Computed values

At the DFT (r2SCAN) level, PbCrF4 [#12] shows an avg. NN distance at the Cr site (4 neighbors) of 1.972 Å.